- clean RuO2(110) surface, etch step *OH + *OH → *O + H2O(g) (H2O forming from OH and a neighbouring OH; once the site has reacted with 2 HF), surface unit cell of 1.18 nm²: transition-state theory on RPBE//r²SCAN+rVV10 (remark: not checked against measurements; its electronic state is in doubt; r2SCAN+rVV10's magnetism here may be an artefact; the initial surface may have a lower form; the products lie above the transition state) log10(k/s⁻¹) for barrier crossing at 25 °C -14.9, log10(k/s⁻¹) for barrier crossing at 250 °C -2.6, log10(k/s⁻¹) for barrier crossing at 600 °C 4.0
- the gas-phase dissociative ionization e⁻ + NbF5(OMe2) → NbF5 + Me2O⁺ + 2 e⁻: ωB97M-V//ωB97X-D3(BJ) (remark: not checked against measurements) thermochemical threshold at 0 K 10.75 eV
- dissociation of adsorbed SiH4 into SiH3* and H* on Si-terminated MoSi2(112) (tetragonal phase) bearing 9.7 CO per nm², 1.24 nm² surface supercell: harmonic transition-state theory on r²SCAN+rVV10//rev-vdW-DF2 (remark: the same calculation in rev-vdW-DF2 missed its lab check on clean surfaces' barriers; the layer has a lower arrangement that the search missed; the surface itself rearranges; may include a further rebuilding of the surface) log10 of the reactive sticking probability at 300 °C, assuming no blocking by the layer -28.5
- single iron adatom on the silicon (100)-(2×1) surface with one chlorine atom bonded to every dimer atom: r²SCAN+rVV10 (remark: this method missed its lab check on metal adatoms; the adatom is metastable, as it's lower once it enters or rearranges the surface; it lies within the top layers, so is no ordinary adatom) adsorption energy referenced to the isolated gas-phase atom (negative if bound) -2.933 eV
- AlN, point defect Mo_Al, net spin moment: 0 μB for charge +3, 1 μB for charge +2: r²SCAN (remark: such energies were too low in their lab check) vertical optical emission energy, conduction band to defect, charge +3 before capture 3.60 eV, vertical valence-band-to-defect transition energy, initial charge +3 1.31 eV
- F on O's site in amorphous In-Ga-Zn oxide (In:Ga:Zn = 4:1:1), at an O site originally bonded to Ga at 1.82 Å, In at 2.11 Å, In at 2.17 Å: HSE06 (relaxed in HSE06) (remark: a learned potential made the glass; not checked against measurements; one site in one model) Fermi level, counted upwards from the conduction band minimum, at which the ion takes two electrons and parts into a neutral O vacancy and a distant ion (charge +1) 0.66 eV
- Ge(100)-(2×1), with one OH and one H on each dimer, and every OH on the same side of the row, etch step (*Ge)2(*GeH)Ge(OH) + H2O(g) + H2O(g) → (*Ge)2Ge(OH)2 + *GeH2 + H2O(g) (H2O breaking the Ge-Ge dimer bond, with a second H2O as the proton's relay), at the Ge that starts bonded to O at 1.80, Ge at 2.44, Ge at 2.45 and Ge at 2.51 Å, whose 2.51 Å bond breaks, 1.28 nm² cell: r²SCAN+rVV10 zero-point vibrational energy (ZPVE) correction to the coadsorption energy of the two unreacted molecules 0.19 eV, ΔE_ZPE (separated reactants → separated products) 0.00 eV
- h-BN (P63/mmc), B on N's site next to N on B's site, at the measured lattice, charge -1, spin 1/2, about C1 symmetry, nucleus: B with 2 N at 1.38 to 1.47 Å and 1 B at 1.60 Å, 1.6 Å from the atom with the most spin: r²SCAN on HSE06 geometries (remark: this charge is never the stable one; in a test radical the isotropic part was over 25% off the all-electron value) isotropic ¹¹B hyperfine coupling constant 8.74 MHz, A_dip(¹¹B) (A∥ = A_iso + 2A_dip) 17.0 MHz
- gaseous La(CF3)2, name: bis(trifluoromethyl)lanthanum: binary-encounter-Bethe (BEB) theory on G0W0 levels//ωB97X-D3(BJ) (remark: not checked against measurements) total electron ionization cross section at 8 eV 0.673 Å², total electron ionization cross section at 10 eV 1.26 Å², total electron ionization cross section at 12 eV 1.91 Å², total electron ionization cross section at 15 eV 2.84 Å², total electron ionization cross section at 20 eV 5.15 Å², total electron ionization cross section at 30 eV 9.46 Å²
- surface reaction Si2H6* → SiH3SiH2* + H* over PtSi(011), Si-terminated, axes b < a < c, with a preadsorbed Si density of 15.8 per nm², 1.58 nm² surface supercell: optB88-vdW//rev-vdW-DF2 (remark: not checked against measurements; the surface itself rearranges; the layer rearranges into a lower form than its reference; an adsorbed state may be short-lived; the search may have missed a lower arrangement of the layer) energy of reaction with all species adsorbed separately -1.55 eV
- gas-phase dissociation SnMe3(NiPr2)⁻ → SnMe2(NiPr2)⁻ + CH3: ωB97M-V//ωB97X-D3(BJ) (remark: not checked against measurements; the ion is at best metastable) dissociation energy D_0 0.52 eV
- InGaZnO4 (amorphous, quench rate = 3 K/ps), O atom (of those within 4 Å) whose 1s level changes most at an O vacancy (charge +2): r²SCAN (remark: such values missed their lab check; a learned potential made the glass; some sites aren't minima in HSE06; some sites include a lasting rearrangement of the glass) ¹⁷O NQCC magnitude abs(C_Q), averaged over the 3 sites where it is bonded to 3 In 5.66 MHz, average of abs(C_Q) for oxygen-17 over the 4 sites where it is bound to 1 In, 1 Ga and 1 Zn 4.30 MHz, average of abs(C_Q) for oxygen-17 over the 4 sites where it is bound to 1 In, 1 Ga and 2 Zn 2.69 MHz
- clean Ru(0001), band of the antisymmetric deformation of CH3 bonded to N (mixed with the umbrella of CH3 bonded to N; the higher in wavenumber of 2 such; 2 modes per cell) at the reacting site after the step SiMe3* → SiMe2* + Me* (earlier: SiMe3(NMe2) dissociates at its bond to NMe2), 1.0 nm² supercell: rev-vdW-DF2 (remark: not checked against measurements; the product may have lower forms) IR intensity per cell from the dynamic dipole normal to the surface 3.7 km/mol
- Si0.5Ge0.5(100)-(2×1), with one Cl on each dimer atom, etch step (*Si)SiCl3 → *SiCl + SiCl2(g) (SiCl2 leaving; once the site has reacted with 2 HCl), at the Si that starts bonded to Cl at 2.04, Cl at 2.04, Cl at 2.04 and Si at 2.38 Å, whose 2.04 Å bond breaks, whose 2.38 Å bond breaks, 1.22 nm² cell: r²SCAN+rVV10 (remark: includes the strain of a crowded layer; its k-points omit Γ, so the gap may be too wide; may include the relief of strain in an etched pit; one random arrangement of the alloy) E_HOMO of the reacted slab (E_vac = 0, any gas product removed) -6.31 eV, lowest unoccupied energy level of the slab relative to vacuum after the reaction step and removal of any gaseous product -4.63 eV
- InAl3As4 (P-43m), Er on the In site, an ordered alloy: r²SCAN with HSE06 band edges only stable charge state q 0.00 e
- reaction of Al(C2H5)* with H* forming Al* and C2H6* on Al/Ru-terminated RuAl(110): rev-vdW-DF2 (remark: this method missed its lab check) barrier height from the separately adsorbed reactants 1.64 eV